Calculated properties

Compound & System & Method & Remark & E_mix (reference: CrCl3 and VCl3 sheets of the same type) [meV per atom] \\
\hline
VCrCl6 & nanosheet & RPBE & doubtful: the cell and its end members may not have kept one structure & 14.79 \\